DFT results

Within r2SCAN+rVV10, RbSnH3 (R3m) is found to have a calculated bandgap energy of 1.73 eV.
Within HSE06, Ga3AlSb4 (P-43m) is found to have a calculated bandgap energy of 1.06 eV.